When the gas-phase reaction Hf(NMe2)3 → Hf(NMe2)2 + NMe2 is calculated with PBE0-D3(BJ) (remark: not checked against measurements), the bond dissociation enthalpy at 298 K is 356.1 kJ mol⁻¹ and the reaction entropy at a temperature of 298 K and a pressure of 1 bar is 174 J/(mol K).
When the gas-phase reaction Zn(hfac)2 → Zn(hfac) + hfac (hfac: hexafluoroacetylacetonato) is calculated with PBE0-D3(BJ) (remark: not checked against measurements), the bond dissociation enthalpy at 298 K is 426.9 kJ mol⁻¹ and the reaction entropy at a temperature of 298 K and a pressure of 1 bar is 229 J/(mol K).
When the gas-phase reaction W(tBu)Cl5 → WCl5 + tBu is calculated with r2SCAN-D4//PBE0-D3(BJ) (remark: spin-orbit coupling is treated only roughly), the bond dissociation enthalpy at 298 K is 49.3 kJ mol⁻¹.
We ran ωB97M(2)//PBE0-D3(BJ) on the gas-phase reaction SbMe2(NiPr2) → SbMe2 + NiPr2 (remark: not checked against measurements) and found that its bond dissociation enthalpy at 298 K is 224.1 kJ mol⁻¹.
We ran r2SCAN-D4//PBE0-D3(BJ) on the gas-phase reaction Pt(dmae)2 → Pt(dmae) + dmae (dmae: 2-dimethylaminoethoxo) (remark: not checked against measurements) and found that its bond dissociation enthalpy at 298 K is 484.9 kJ mol⁻¹.
When the gas-phase reaction TaCl5(CO) → TaCl5 + CO is calculated with ωB97M-V//PBE0-D3(BJ) (remark: not checked against measurements), the bond dissociation enthalpy at 298 K is 32.6 kJ mol⁻¹, the reaction Gibbs free energy at 298 K and 1 bar is -10 kJ mol⁻¹, the reaction Gibbs free energy at 500 K and 1 bar is -40 kJ mol⁻¹ and the reaction Gibbs free energy at 700 K and 1 bar is -69 kJ mol⁻¹.
When the gas-phase reaction AuMe3(vtms) → AuMe3 + SiMe3(vinyl) (vtms: vinyltrimethylsilane) is calculated with r2SCAN-D4//PBE0-D3(BJ) (remark: this method missed its lab check), the bond dissociation enthalpy at 298 K is 88.4 kJ mol⁻¹.
When the gas-phase reaction MgCp2(thf) → MgCp2 + THF (thf: tetrahydrofuran) is calculated with ωB97M(2)//PBE0-D3(BJ) (remark: not checked against measurements), the bond dissociation enthalpy at 298 K is 30.3 kJ mol⁻¹.
We ran CCSD(T)//PBE0-D3(BJ) on the gas-phase reaction GeCl4(NMe3) → GeCl4 + NMe3 (remark: not checked against measurements) and found that its bond dissociation enthalpy at 298 K is 23.6 kJ mol⁻¹.
We ran PBE0-D3(BJ) on the gas-phase reaction Pt(dmamp)2 → Pt(dmamp) + dmamp (dmamp: 1-dimethylamino-2-methyl-2-propoxo) (remark: not checked against measurements) and found that its bond dissociation enthalpy at 298 K is 496.5 kJ mol⁻¹ and its reaction entropy at a temperature of 298 K and a pressure of 1 bar is 264 J/(mol K).
We ran r2SCAN-D4//PBE0-D3(BJ) on the gas-phase reaction GaMe2(acac) → GaMe2 + acac (acac: acetylacetonato) (remark: not checked against measurements) and found that its bond dissociation enthalpy at 298 K is 446.9 kJ mol⁻¹.
We ran ωB97M(2)//PBE0-D3(BJ) on the gas-phase reaction SnMe3(NEtMe) → SnMe2(NEtMe) + Me and found that its bond dissociation enthalpy at 298 K is 283.2 kJ mol⁻¹.
When the gas-phase reaction Rh(C5Me5)(chd) → Rh(chd) + C5Me5 (chd: 1,3-cyclohexadiene) is calculated with ωB97M(2)//PBE0-D3(BJ) (remark: not checked against measurements; far from the other functionals; a structure keeps a stray imaginary mode), the bond dissociation enthalpy at 298 K is 488.3 kJ mol⁻¹.
When the gas-phase reaction IrCp(C2H4)2 → IrCp(C2H4) + C2H4 is calculated with r2SCAN-D4//PBE0-D3(BJ) (remark: not checked against measurements), the bond dissociation enthalpy at 298 K is 210.0 kJ mol⁻¹.
We ran ωB97M(2)//PBE0-D3(BJ) on the gas-phase reaction IrCl(cod) → IrCl + cod (cod: 1,5-cyclooctadiene) (remark: not checked against measurements; spin-orbit coupling is treated only roughly) and found that its bond dissociation enthalpy at 298 K is 464.6 kJ mol⁻¹.
When the gas-phase reaction MoCl4(OiPr) → MoCl3(OiPr) + Cl is calculated with r2SCAN-D4//PBE0-D3(BJ), the bond dissociation enthalpy at 298 K is 259.3 kJ mol⁻¹.
When the gas-phase reaction SbH2(nPr) → SbH2 + nPr is calculated with ωB97M(2)//PBE0-D3(BJ), the bond dissociation enthalpy at 298 K is 234.9 kJ mol⁻¹.
We ran ωB97M(2)//PBE0-D3(BJ) on the gas-phase reaction FeCp(SiH3)(CO)2 → Fe(SiH3)(CO)2 + Cp (remark: not checked against measurements; far from the other functionals; a ground state's spin is unsure) and found that its bond dissociation enthalpy at 298 K is 562.0 kJ mol⁻¹.
We ran ωB97M(2)//PBE0-D3(BJ) on the gas-phase reaction NbF4(OiPr) → NbF4 + OiPr (remark: not checked against measurements) and found that its bond dissociation enthalpy at 298 K is 399.8 kJ mol⁻¹.
We ran CCSD(T)//PBE0-D3(BJ) on the gas-phase reaction In(vinyl)3 → In(vinyl)2 + vinyl (remark: not checked against measurements) and found that its bond dissociation enthalpy at 298 K is 304.7 kJ mol⁻¹.
When the gas-phase reaction ScCl2(OSiMe3) → ScCl2 + OSiMe3 is calculated with r2SCAN-D4//PBE0-D3(BJ) (remark: not checked against measurements), the bond dissociation enthalpy at 298 K is 544.0 kJ mol⁻¹.
When the gas-phase reaction YCl2(SH) → YCl2 + SH is calculated with ωB97M(2)//PBE0-D3(BJ) (remark: not checked against measurements), the bond dissociation enthalpy at 298 K is 385.9 kJ mol⁻¹.
When the gas-phase reaction GeF2Cl2 → GeFCl2 + F is calculated with ωB97M(2)//PBE0-D3(BJ), the bond dissociation enthalpy at 298 K is 509.4 kJ mol⁻¹.
We ran ωB97M(2)//PBE0-D3(BJ) on the gas-phase reaction YCp2Me → YCp2 + Me (remark: not checked against measurements) and found that its bond dissociation enthalpy at 298 K is 284.3 kJ mol⁻¹.